Relaxed structures from a DFT study of Be on Ga's site next to Zn on Ga's site in GaN (P63mc)

They can include metastable forms and reference structures, such as a clean host or a free molecule. Learned potentials proposed many of the starting structures, and made any amorphous part.

A periodic cell (BeGa76N78Zn, charge -2), relaxed in HSE06:
156
Lattice="11.1438 -2.7574 5.1846 -1.592 -8.2721 10.3692 6.3679 -5.5148 -10.3692" pbc="T T T"
N 7.963 -6.44 -8.414
Ga 6.367 -7.346 -7.783
N 6.364 -7.353 -5.829
N 9.547 -7.356 -5.819
N 12.725 -7.349 -5.821
N 4.768 -4.604 -5.807
Ga 6.367 -9.191 -5.184
Ga 9.546 -9.195 -5.175
Ga 4.776 -6.439 -5.172
Ga 7.953 -6.438 -5.174
Ga 11.14 -6.433 -5.186
N 6.374 -9.19 -3.258
N 9.542 -9.195 -3.223
N 12.731 -9.193 -3.229
N 15.915 -9.193 -3.23
N 4.784 -6.446 -3.219
N 7.951 -6.443 -3.22
N 11.141 -6.435 -3.23
N 3.187 -3.68 -3.226
N 6.368 -3.676 -3.237
Ga 11.134 -10.11 -2.588
Ga 14.329 -10.109 -2.594
Ga 9.547 -7.356 -2.586
Ga 12.739 -7.351 -2.594
Ga 15.936 -7.343 -2.594
Ga 4.783 -4.607 -2.591
Ga 7.956 -4.603 -2.594
Ga 4.809 -10.091 -2.512
Ga 7.93 -10.097 -2.536
Ga 6.368 -7.39 -2.533
N 6.433 -12.909 -0.662
N 7.869 -10.055 -0.601
N 11.126 -10.105 -0.634
N 14.323 -10.113 -0.636
N 4.895 -9.969 -0.614
N 6.38 -7.443 -0.598
N 9.556 -7.351 -0.637
N 12.734 -7.353 -0.637
N 3.175 -7.339 -0.636
N 4.787 -4.618 -0.636
N 7.959 -4.608 -0.638
N 11.145 -4.596 -0.642
N 3.194 -1.858 -0.636
Ga 14.334 -11.952 0.011
Zn 4.808 -11.884 0
Ga 7.92 -11.903 -0.011
Ga 11.14 -11.945 0.001
Ga 3.268 -9.2 -0.011
Be 6.344 -9.19 -0.01
Ga 9.487 -9.199 -0.007
Ga 12.723 -9.194 0
Ga 4.811 -6.488 -0.009
Ga 7.93 -6.476 -0.005
Ga 11.138 -6.437 0
Ga 14.329 -6.436 0.002
Ga 3.197 -3.692 -0.003
Ga 6.369 -3.684 -0.003
Ga 9.547 -3.684 -0.001
Ga 1.6 -0.902 -0.007
N 6.367 -9.188 1.849
N 9.554 -3.677 1.947
N 9.552 -14.705 1.955
N 4.777 -11.952 2.038
N 7.962 -11.951 1.957
N 14.338 -11.952 1.957
N 11.151 -11.95 1.957
N 3.185 -9.188 1.956
N 9.552 -9.191 1.954
N 12.736 -9.193 1.954
N 1.589 -6.433 1.954
N 4.775 -6.434 1.954
N 7.962 -6.431 1.955
N 11.146 -6.434 1.955
N 3.188 -3.68 1.954
N 6.369 -3.674 1.954
Ga 4.812 -10.106 2.541
Ga 7.918 -10.093 2.539
Ga 6.368 -7.397 2.544
Ga 6.358 -12.86 2.587
Ga 9.547 -12.859 2.586
Ga 12.751 -12.866 2.6
Ga 11.137 -10.109 2.587
Ga 14.331 -10.118 2.602
Ga 3.188 -7.358 2.585
Ga 9.548 -7.355 2.585
Ga 12.736 -7.355 2.594
Ga 1.593 -4.595 2.588
Ga 4.78 -4.604 2.589
Ga 7.963 -4.599 2.591
Ga 11.145 -4.59 2.593
Ga 3.182 -1.838 2.592
Ga 6.372 -1.834 2.594
N 14.282 -15.647 4.527
N 9.561 -12.865 4.548
N 1.594 -10.112 4.545
N 4.779 -10.1 4.542
N 7.955 -10.109 4.528
N 11.144 -10.111 4.545
N 6.367 -7.359 4.528
N 9.553 -7.355 4.544
N 12.735 -7.352 4.548
N 3.18 -7.349 4.545
N 1.592 -4.594 4.537
N 4.774 -4.595 4.548
N 7.956 -4.603 4.547
N 11.145 -4.596 4.546
N 6.378 -12.877 4.561
N 12.762 -12.861 4.552
Ga 12.757 -14.71 5.178
Ga 11.167 -11.953 5.18
Ga 4.778 -11.944 5.162
Ga 7.962 -11.944 5.175
Ga 3.191 -9.191 5.177
Ga 6.366 -9.192 5.174
Ga 9.545 -9.197 5.17
Ga 12.74 -9.194 5.183
Ga 1.591 -6.427 5.193
Ga 4.78 -6.439 5.175
Ga 7.953 -6.438 5.171
Ga 11.143 -6.428 5.18
Ga 6.371 -3.674 5.181
Ga 9.554 -3.651 5.177
N 12.733 -14.708 7.142
N 7.96 -11.949 7.137
N 11.146 -11.949 7.139
N 3.182 -9.187 7.138
N 6.369 -9.191 7.138
N 9.55 -9.194 7.13
N 1.593 -6.42 7.138
N 4.776 -6.434 7.134
N 7.957 -6.436 7.132
N 11.142 -6.434 7.136
Ga 9.553 -12.868 7.773
Ga 12.751 -12.868 7.768
Ga 1.591 -10.109 7.781
Ga 4.773 -10.111 7.772
Ga 7.959 -10.111 7.777
Ga 11.143 -10.11 7.776
Ga 6.366 -7.352 7.776
Ga 9.55 -7.354 7.77
Ga 0.002 -7.349 7.799
Ga 3.175 -7.343 7.784
N 4.774 -10.111 9.729
N 7.962 -10.111 9.731
N 11.142 -10.107 9.731
N 6.371 -7.35 9.73
N 9.552 -7.354 9.72
N 3.187 -7.338 9.736
Ga 11.146 -11.948 10.367
Ga 3.177 -9.179 10.365
Ga 6.367 -9.191 10.369
Ga 9.552 -9.185 10.389
N 11.145 -11.953 12.314
N 6.366 -9.188 12.316
N 9.555 -9.179 12.332
Ga 7.966 -10.103 12.983

A periodic cell (BeGa76N78Zn, charge -1, net moment 1 μB), relaxed in HSE06:
156
Lattice="11.1438 -2.7574 5.1846 -1.592 -8.2721 10.3692 6.3679 -5.5148 -10.3692" pbc="T T T"
N 7.961 -6.438 -8.413
Ga 6.371 -7.351 -7.781
N 6.371 -7.357 -5.823
N 9.562 -7.35 -5.824
N 12.762 -7.345 -5.818
N 4.78 -4.592 -5.842
Ga 6.365 -9.193 -5.178
Ga 4.779 -6.426 -5.196
Ga 7.964 -6.428 -5.196
Ga 11.16 -6.434 -5.186
N 6.361 -9.197 -3.22
N 9.553 -9.19 -3.237
N 12.737 -9.191 -3.23
N 15.923 -9.192 -3.23
N 4.771 -6.429 -3.242
N 7.962 -6.434 -3.241
N 11.146 -6.435 -3.229
N 3.182 -3.673 -3.234
N 6.367 -3.678 -3.23
Ga 4.782 -10.14 -2.59
Ga 7.963 -10.119 -2.585
Ga 11.143 -10.108 -2.591
Ga 14.334 -10.105 -2.596
Ga 9.55 -7.354 -2.595
Ga 12.744 -7.351 -2.595
Ga 6.364 -7.348 -2.589
Ga 15.956 -7.334 -2.635
Ga 4.773 -4.594 -2.592
Ga 7.958 -4.598 -2.592
N 8.007 -10.153 -0.668
N 6.35 -7.301 -0.666
N 6.272 -12.821 -0.593
N 4.632 -10.339 -0.647
N 11.155 -10.111 -0.637
N 14.331 -10.111 -0.64
N 3.192 -7.369 -0.636
N 9.548 -7.355 -0.639
N 12.736 -7.353 -0.638
N 4.763 -4.581 -0.637
N 7.964 -4.587 -0.636
N 11.143 -4.593 -0.634
N 3.17 -1.824 -0.634
Be 4.799 -12.006 0.038
Ga 7.903 -11.953 -0.004
Ga 11.128 -11.953 -0.004
Ga 14.328 -11.95 -0.001
Ga 3.185 -9.209 0.017
Ga 9.547 -9.206 -0.006
Ga 12.74 -9.192 0
Ga 4.779 -6.43 -0.001
Ga 7.947 -6.434 -0.005
Ga 11.14 -6.436 -0.001
Ga 14.334 -6.434 -0.009
Ga 3.175 -3.662 0.001
Ga 6.365 -3.676 -0.001
Ga 1.571 -0.871 -0.003
Zn 6.476 -9.147 0.052
N 4.779 -11.958 1.846
N 9.559 -14.71 1.957
N 7.961 -11.952 1.957
N 11.144 -11.951 1.953
N 14.335 -11.954 1.956
N 3.18 -9.191 1.96
N 6.357 -9.195 2.023
N 9.549 -9.194 1.954
N 12.738 -9.194 1.956
N 1.594 -6.435 1.953
N 4.773 -6.429 1.957
N 7.955 -6.431 1.955
N 11.142 -6.435 1.954
N 3.182 -3.675 1.957
N 6.37 -3.675 1.955
N 9.555 -3.665 1.963
Ga 6.338 -12.85 2.55
Ga 9.545 -12.867 2.586
Ga 12.738 -12.868 2.591
Ga 4.779 -10.155 2.551
Ga 7.949 -10.116 2.593
Ga 11.141 -10.111 2.589
Ga 14.334 -10.116 2.592
Ga 3.189 -7.356 2.595
Ga 6.36 -7.361 2.598
Ga 9.546 -7.355 2.588
Ga 12.736 -7.353 2.59
Ga 1.592 -4.597 2.594
Ga 4.777 -4.593 2.592
Ga 7.966 -4.591 2.595
Ga 11.144 -4.593 2.596
Ga 3.183 -1.832 2.589
Ga 6.379 -1.835 2.597
N 6.363 -12.865 4.529
N 9.554 -12.869 4.545
N 12.733 -12.865 4.545
N 1.587 -10.107 4.549
N 4.769 -10.119 4.537
N 11.146 -10.11 4.546
N 9.552 -7.351 4.546
N 12.736 -7.357 4.546
N 4.783 -4.59 4.548
N 11.146 -4.599 4.547
N 14.426 -15.564 4.583
N 7.965 -10.113 4.555
N 3.184 -7.351 4.55
N 6.37 -7.339 4.559
N 1.592 -4.597 4.55
N 7.979 -4.576 4.55
Ga 12.796 -14.708 5.183
Ga 7.954 -11.954 5.175
Ga 11.142 -11.95 5.183
Ga 4.775 -11.95 5.179
Ga 3.188 -9.195 5.18
Ga 6.361 -9.193 5.166
Ga 9.551 -9.19 5.183
Ga 12.742 -9.197 5.182
Ga 1.587 -6.44 5.194
Ga 4.775 -6.43 5.19
Ga 7.966 -6.42 5.185
Ga 11.144 -6.43 5.182
Ga 3.187 -3.674 5.182
Ga 6.38 -3.669 5.184
Ga 9.583 -3.629 5.182
N 12.738 -14.704 7.14
N 7.958 -11.952 7.134
N 11.141 -11.95 7.137
N 3.182 -9.192 7.138
N 6.364 -9.191 7.131
N 9.552 -9.191 7.138
N 1.577 -6.445 7.141
N 4.769 -6.434 7.145
N 7.959 -6.432 7.14
N 11.145 -6.437 7.138
Ga 9.55 -12.868 7.778
Ga 12.735 -12.869 7.778
Ga 1.586 -10.103 7.78
Ga 4.774 -10.11 7.775
Ga 7.955 -10.112 7.767
Ga 11.145 -10.111 7.772
Ga 3.171 -7.353 7.785
Ga 6.365 -7.354 7.775
Ga 9.552 -7.351 7.774
Ga -0.026 -7.34 7.835
N 4.777 -10.109 9.733
N 7.959 -10.109 9.721
N 11.145 -10.112 9.722
N 3.168 -7.36 9.737
N 6.365 -7.354 9.733
N 9.552 -7.352 9.727
Ga 7.96 -11.941 10.378
Ga 11.142 -11.943 10.38
Ga 3.179 -9.191 10.369
Ga 6.372 -9.194 10.376
Ga 9.553 -9.195 10.359
N 11.139 -11.938 12.333
N 6.382 -9.194 12.331
N 9.554 -9.198 12.294
Ga 7.989 -10.095 13.01

A periodic cell (BeGa76N78Zn, charge +1, net moment 1 μB), relaxed in HSE06:
156
Lattice="11.1438 -2.7574 5.1846 -1.592 -8.2721 10.3692 6.3679 -5.5148 -10.3692" pbc="T T T"
N 7.943 -6.426 -8.421
Ga 6.369 -7.369 -7.759
N 4.781 -4.58 -5.86
N 6.361 -7.353 -5.82
N 9.534 -7.352 -5.829
N 12.736 -7.354 -5.824
Ga 6.362 -9.189 -5.173
Ga 9.551 -9.191 -5.18
Ga 4.775 -6.417 -5.19
Ga 7.941 -6.423 -5.187
Ga 11.088 -6.431 -5.177
N 6.352 -9.181 -3.222
N 9.55 -9.191 -3.233
N 12.738 -9.19 -3.224
N 15.932 -9.184 -3.237
N 4.772 -6.418 -3.235
N 7.954 -6.43 -3.234
N 11.146 -6.439 -3.23
N 3.179 -3.666 -3.23
N 6.363 -3.668 -3.229
Ga 4.78 -10.111 -2.553
Ga 7.947 -10.093 -2.579
Ga 11.135 -10.111 -2.585
Ga 14.33 -10.105 -2.585
Ga 9.539 -7.353 -2.591
Ga 12.718 -7.371 -2.563
Ga 6.36 -7.344 -2.587
Ga 15.966 -7.332 -2.637
Ga 4.772 -4.584 -2.589
Ga 7.952 -4.594 -2.593
N 7.945 -10.025 -0.662
N 4.779 -10.197 -0.586
N 11.142 -10.108 -0.633
N 14.332 -10.103 -0.637
N 3.198 -7.373 -0.635
N 12.741 -7.352 -0.631
N 6.351 -7.34 -0.633
N 9.554 -7.332 -0.642
N 4.766 -4.575 -0.633
N 7.956 -4.594 -0.637
N 11.146 -4.596 -0.644
N 3.142 -1.79 -0.633
Ga 11.162 -11.957 -0.004
Ga 14.344 -11.941 0.009
Ga 3.223 -9.199 0.023
Ga 6.359 -9.188 0.011
Ga 9.548 -9.164 -0.006
Ga 12.736 -9.196 0.005
Ga 4.771 -6.419 0.006
Ga 7.952 -6.433 0
Ga 11.144 -6.433 -0.003
Ga 14.335 -6.431 -0.001
Ga 3.172 -3.665 0.002
Ga 6.367 -3.675 0.001
Ga 9.552 -3.683 -0.018
Ga 1.495 -1.008 0.026
Zn 8.218 -11.779 0.111
Be 4.81 -11.663 0.186
N 4.775 -11.896 1.837
N 11.145 -6.459 1.943
N 9.557 -14.707 1.965
N 11.144 -11.958 1.96
N 7.95 -11.949 2.031
N 14.337 -11.946 1.97
N 3.183 -9.177 1.97
N 6.368 -9.171 1.965
N 9.546 -9.197 1.952
N 12.738 -9.2 1.955
N 1.594 -6.434 1.956
N 4.772 -6.42 1.961
N 7.964 -6.422 1.959
N 3.177 -3.667 1.957
N 6.374 -3.672 1.961
N 9.57 -3.679 1.95
Ga 9.543 -12.869 2.607
Ga 12.744 -12.858 2.579
Ga 6.341 -12.841 2.556
Ga 4.782 -10.098 2.592
Ga 7.948 -10.104 2.609
Ga 11.14 -10.11 2.583
Ga 14.334 -10.106 2.595
Ga 9.547 -7.364 2.59
Ga 12.741 -7.364 2.588
Ga 3.186 -7.338 2.607
Ga 6.367 -7.337 2.594
Ga 1.594 -4.601 2.606
Ga 4.775 -4.584 2.594
Ga 7.969 -4.584 2.585
Ga 11.144 -4.641 2.587
Ga 3.179 -1.829 2.586
Ga 6.375 -1.839 2.577
N 15.208 -15.887 4.367
N 6.344 -12.866 4.526
N 12.744 -12.844 4.546
N 4.774 -10.1 4.545
N 11.142 -10.099 4.543
N 9.533 -7.38 4.545
N 12.759 -7.389 4.542
N 6.369 -7.33 4.549
N 11.147 -4.764 4.536
N 4.788 -4.579 4.55
N 7.999 -4.545 4.546
N 9.555 -12.871 4.565
N 1.59 -10.103 4.559
N 7.946 -10.108 4.562
N 3.18 -7.34 4.564
N 1.591 -4.598 4.563
Ga 7.936 -11.95 5.171
Ga 4.771 -11.937 5.186
Ga 11.114 -11.902 5.191
Ga 3.188 -9.183 5.194
Ga 6.361 -9.176 5.188
Ga 9.534 -9.203 5.19
Ga 12.756 -9.213 5.187
Ga 11.15 -6.542 5.195
Ga 1.584 -6.433 5.205
Ga 4.776 -6.422 5.192
Ga 7.965 -6.425 5.18
Ga 9.649 -3.785 5.21
Ga 6.38 -3.684 5.201
Ga 12.44 -14.516 5.308
N 12.733 -14.697 7.148
N 7.953 -11.954 7.13
N 11.145 -11.95 7.139
N 3.177 -9.191 7.142
N 6.359 -9.181 7.143
N 9.548 -9.193 7.144
N 4.769 -6.428 7.142
N 7.957 -6.42 7.131
N 11.148 -6.446 7.144
N 1.552 -6.444 7.19
Ga -0.089 -7.328 7.691
Ga 9.544 -12.866 7.772
Ga 12.744 -12.83 7.808
Ga 1.584 -10.096 7.775
Ga 4.77 -10.103 7.787
Ga 7.947 -10.114 7.763
Ga 11.147 -10.104 7.774
Ga 3.178 -7.355 7.791
Ga 6.365 -7.345 7.781
Ga 9.545 -7.345 7.765
N -0.922 -7.594 9.568
N 4.774 -10.111 9.748
N 7.954 -10.115 9.72
N 11.149 -10.11 9.724
N 3.234 -7.388 9.712
N 6.391 -7.354 9.743
N 9.554 -7.328 9.704
Ga 9.55 -9.163 10.29
Ga 11.135 -11.945 10.365
Ga 3.176 -9.179 10.376
Ga 6.372 -9.194 10.369
N 9.551 -9.125 12.21
N 11.123 -11.944 12.33
N 6.406 -9.205 12.369
Ga 8.052 -10.096 12.855

A periodic cell (BeGa76N78Zn), relaxed in HSE06:
156
Lattice="11.1438 -2.7574 5.1846 -1.592 -8.2721 10.3692 6.3679 -5.5148 -10.3692" pbc="T T T"
N 7.947 -6.427 -8.432
Ga 6.372 -7.364 -7.777
N 4.781 -4.587 -5.855
N 6.367 -7.358 -5.828
N 9.547 -7.355 -5.834
N 12.763 -7.355 -5.825
Ga 6.363 -9.193 -5.177
Ga 4.78 -6.423 -5.195
Ga 7.949 -6.428 -5.194
Ga 11.112 -6.436 -5.184
N 6.353 -9.188 -3.228
N 9.55 -9.198 -3.237
N 12.741 -9.195 -3.229
N 15.932 -9.186 -3.249
N 4.776 -6.423 -3.238
N 7.957 -6.437 -3.238
N 11.149 -6.445 -3.236
N 3.181 -3.671 -3.233
N 6.365 -3.671 -3.232
Ga 7.943 -10.106 -2.581
Ga 11.138 -10.115 -2.59
Ga 14.342 -10.105 -2.597
Ga 6.362 -7.353 -2.589
Ga 9.543 -7.36 -2.597
Ga 12.728 -7.372 -2.575
Ga 15.978 -7.334 -2.641
Ga 4.774 -4.588 -2.592
Ga 7.955 -4.599 -2.599
Ga 4.78 -10.127 -2.543
N 5.538 -13.024 -0.744
N 7.947 -10.027 -0.665
N 11.149 -4.6 -0.653
N 4.779 -10.185 -0.588
N 11.144 -10.113 -0.636
N 14.335 -10.109 -0.643
N 3.196 -7.37 -0.638
N 12.744 -7.356 -0.638
N 6.353 -7.342 -0.635
N 9.557 -7.337 -0.647
N 4.763 -4.575 -0.636
N 7.957 -4.599 -0.644
N 3.136 -1.786 -0.636
Ga 11.155 -11.963 -0.007
Ga 14.345 -11.947 0.006
Ga 3.236 -9.207 0.013
Ga 6.348 -9.205 0.003
Ga 9.546 -9.173 -0.009
Ga 12.739 -9.201 -0.001
Ga 4.772 -6.422 0.001
Ga 7.953 -6.438 -0.005
Ga 11.147 -6.436 -0.008
Ga 14.338 -6.435 -0.005
Ga 3.166 -3.655 -0.004
Ga 6.369 -3.678 -0.003
Ga 9.555 -3.685 -0.017
Ga 1.477 -0.943 -0.009
Be 4.784 -11.77 0.124
Zn 8.167 -11.798 0.099
N 4.775 -11.902 1.864
N 9.55 -9.202 1.95
N 11.147 -6.463 1.938
N 9.57 -3.688 1.935
N 9.563 -14.713 1.962
N 7.954 -11.953 2.031
N 11.149 -11.964 1.956
N 14.34 -11.95 1.963
N 3.184 -9.177 1.966
N 6.37 -9.174 1.963
N 12.741 -9.203 1.95
N 1.595 -6.436 1.952
N 4.773 -6.422 1.958
N 7.965 -6.428 1.954
N 3.178 -3.67 1.954
N 6.376 -3.677 1.956
Ga 6.333 -12.839 2.545
Ga 9.544 -12.873 2.6
Ga 12.752 -12.87 2.576
Ga 4.783 -10.113 2.579
Ga 7.949 -10.11 2.602
Ga 11.143 -10.117 2.579
Ga 14.337 -10.113 2.592
Ga 9.55 -7.366 2.586
Ga 12.741 -7.366 2.585
Ga 3.186 -7.343 2.605
Ga 6.369 -7.343 2.59
Ga 1.594 -4.603 2.603
Ga 4.777 -4.586 2.589
Ga 7.977 -4.587 2.581
Ga 11.146 -4.636 2.584
Ga 3.175 -1.827 2.575
Ga 6.386 -1.841 2.575
N 15.09 -15.786 4.434
N 6.35 -12.871 4.528
N 12.75 -12.848 4.541
N 4.777 -10.101 4.543
N 11.145 -10.106 4.539
N 9.538 -7.381 4.541
N 12.755 -7.387 4.539
N 6.374 -7.331 4.547
N 11.146 -4.75 4.527
N 4.792 -4.582 4.546
N 8.006 -4.548 4.541
N 9.561 -12.875 4.56
N 1.593 -10.107 4.551
N 7.951 -10.111 4.559
N 3.178 -7.342 4.564
N 1.593 -4.605 4.561
Ga 7.941 -11.956 5.164
Ga 4.775 -11.941 5.178
Ga 11.126 -11.917 5.186
Ga 3.19 -9.187 5.19
Ga 6.364 -9.178 5.183
Ga 9.539 -9.204 5.184
Ga 12.756 -9.212 5.183
Ga 11.15 -6.521 5.189
Ga 1.575 -6.442 5.217
Ga 4.777 -6.425 5.189
Ga 7.973 -6.419 5.175
Ga 3.185 -3.68 5.185
Ga 6.391 -3.687 5.193
Ga 9.663 -3.719 5.173
Ga 12.525 -14.548 5.285
N 12.739 -14.702 7.144
N 7.956 -11.958 7.125
N 11.148 -11.954 7.134
N 3.178 -9.195 7.139
N 6.362 -9.185 7.138
N 9.55 -9.197 7.137
N 4.768 -6.434 7.14
N 7.958 -6.426 7.128
N 11.149 -6.449 7.14
N 1.539 -6.457 7.195
Ga 9.548 -12.871 7.766
Ga 12.749 -12.838 7.799
Ga 1.578 -10.097 7.772
Ga 4.772 -10.105 7.785
Ga 7.95 -10.117 7.76
Ga 11.148 -10.108 7.771
Ga -0.112 -7.35 7.765
Ga 3.169 -7.358 7.79
Ga 9.548 -7.35 7.763
Ga 6.367 -7.35 7.779
N 4.778 -10.112 9.746
N 7.957 -10.12 9.711
N 11.148 -10.115 9.717
N 3.224 -7.388 9.712
N 6.389 -7.361 9.741
N 9.555 -7.338 9.703
Ga 9.55 -9.175 10.308
Ga 11.138 -11.948 10.365
Ga 3.173 -9.183 10.371
Ga 6.382 -9.203 10.379
N 9.549 -9.14 12.218
N 11.126 -11.953 12.315
N 6.419 -9.217 12.37
Ga 8.07 -10.119 12.93

A periodic cell (BeGa76N78Zn, charge -1, net moment 1 μB), relaxed in HSE06:
156
Lattice="11.1438 -2.7574 5.1846 -1.592 -8.2721 10.3692 6.3679 -5.5148 -10.3692" pbc="T T T"
N 7.96 -6.435 -8.41
Ga 6.367 -7.35 -7.777
N 6.369 -7.356 -5.822
N 9.561 -7.348 -5.821
N 12.765 -7.347 -5.818
N 4.779 -4.591 -5.84
Ga 6.361 -9.193 -5.176
Ga 9.556 -9.187 -5.187
Ga 4.778 -6.426 -5.193
Ga 7.96 -6.428 -5.191
Ga 11.162 -6.434 -5.183
N 6.351 -9.197 -3.228
N 9.554 -9.19 -3.238
N 12.737 -9.191 -3.229
N 15.923 -9.189 -3.229
N 4.773 -6.431 -3.234
N 7.956 -6.438 -3.231
N 11.146 -6.435 -3.227
N 3.183 -3.673 -3.233
N 6.366 -3.676 -3.231
Ga 7.953 -10.101 -2.586
Ga 11.142 -10.11 -2.593
Ga 14.334 -10.104 -2.594
Ga 6.362 -7.361 -2.588
Ga 9.551 -7.354 -2.594
Ga 12.744 -7.351 -2.595
Ga 15.954 -7.33 -2.634
Ga 4.774 -4.594 -2.593
Ga 7.958 -4.598 -2.594
Ga 4.774 -10.137 -2.535
N 7.946 -10.044 -0.668
N 6.099 -12.875 -0.646
N 4.768 -10.213 -0.593
N 11.14 -10.112 -0.638
N 14.329 -10.111 -0.637
N 3.187 -7.368 -0.636
N 6.353 -7.359 -0.635
N 12.737 -7.353 -0.638
N 9.557 -7.342 -0.639
N 4.771 -4.591 -0.637
N 7.962 -4.601 -0.637
N 11.145 -4.589 -0.638
N 3.173 -1.823 -0.636
Ga 11.136 -11.96 -0.006
Ga 14.334 -11.95 0.01
Be 4.738 -11.896 0.04
Ga 3.213 -9.231 -0.004
Ga 6.336 -9.235 -0.006
Ga 9.537 -9.187 -0.007
Ga 12.733 -9.195 -0.001
Ga 4.771 -6.437 -0.001
Ga 7.95 -6.445 -0.003
Ga 11.146 -6.43 -0.002
Ga 14.334 -6.434 -0.009
Ga 3.18 -3.667 0
Ga 6.37 -3.681 0.001
Ga 1.576 -0.907 0.016
Zn 8.047 -11.874 0.051
N 4.768 -11.939 1.846
N 9.559 -14.711 1.958
N 7.949 -11.955 2.022
N 11.14 -11.953 1.952
N 14.334 -11.956 1.963
N 3.18 -9.187 1.956
N 6.366 -9.186 1.956
N 9.549 -9.191 1.953
N 12.736 -9.194 1.955
N 1.593 -6.431 1.952
N 4.774 -6.429 1.955
N 7.961 -6.429 1.955
N 11.145 -6.432 1.954
N 3.183 -3.672 1.956
N 6.372 -3.676 1.956
N 9.557 -3.664 1.962
Ga 4.776 -10.142 2.549
Ga 9.538 -12.869 2.597
Ga 12.735 -12.867 2.594
Ga 6.33 -12.841 2.551
Ga 7.949 -10.116 2.592
Ga 11.138 -10.115 2.587
Ga 14.33 -10.118 2.594
Ga 3.185 -7.356 2.59
Ga 6.367 -7.356 2.586
Ga 9.551 -7.354 2.588
Ga 12.737 -7.354 2.589
Ga 1.593 -4.594 2.594
Ga 4.779 -4.591 2.591
Ga 7.969 -4.589 2.595
Ga 11.145 -4.591 2.593
Ga 3.186 -1.829 2.593
Ga 6.38 -1.835 2.596
N 6.354 -12.869 4.536
N 12.736 -12.864 4.546
N 1.589 -10.107 4.544
N 4.777 -10.112 4.528
N 11.143 -10.11 4.545
N 9.554 -7.351 4.545
N 12.738 -7.357 4.545
N 3.184 -7.348 4.547
N 6.373 -7.343 4.544
N 1.593 -4.594 4.55
N 4.784 -4.588 4.545
N 7.981 -4.577 4.55
N 11.145 -4.601 4.545
N 14.432 -15.571 4.582
N 9.557 -12.87 4.557
N 7.959 -10.103 4.555
Ga 12.795 -14.702 5.182
Ga 7.951 -11.953 5.165
Ga 11.149 -11.952 5.184
Ga 4.775 -11.946 5.178
Ga 3.19 -9.194 5.173
Ga 6.363 -9.188 5.175
Ga 9.551 -9.191 5.182
Ga 12.742 -9.201 5.181
Ga 1.59 -6.433 5.191
Ga 4.779 -6.429 5.181
Ga 7.966 -6.42 5.181
Ga 11.146 -6.436 5.183
Ga 6.381 -3.67 5.184
Ga 9.581 -3.624 5.183
N 12.736 -14.703 7.138
N 7.956 -11.952 7.13
N 11.142 -11.946 7.14
N 3.184 -9.196 7.127
N 6.363 -9.188 7.134
N 9.551 -9.19 7.137
N 1.583 -6.435 7.149
N 4.776 -6.431 7.133
N 7.959 -6.43 7.136
N 11.145 -6.435 7.137
Ga 9.549 -12.865 7.773
Ga 12.738 -12.866 7.772
Ga 1.59 -10.102 7.775
Ga 4.774 -10.109 7.778
Ga 7.955 -10.112 7.767
Ga 11.145 -10.108 7.774
Ga 3.184 -7.358 7.782
Ga 6.367 -7.35 7.777
Ga -0.023 -7.331 7.78
Ga 9.55 -7.35 7.772
N 4.783 -10.121 9.733
N 7.959 -10.112 9.72
N 11.145 -10.106 9.726
N 3.217 -7.393 9.704
N 6.378 -7.354 9.733
N 9.552 -7.35 9.721
Ga 7.959 -11.944 10.375
Ga 11.145 -11.943 10.369
Ga 3.188 -9.188 10.369
Ga 6.372 -9.194 10.375
Ga 9.548 -9.187 10.359
N 11.143 -11.938 12.325
N 6.381 -9.194 12.331
N 9.548 -9.185 12.294
Ga 7.989 -10.092 13.008
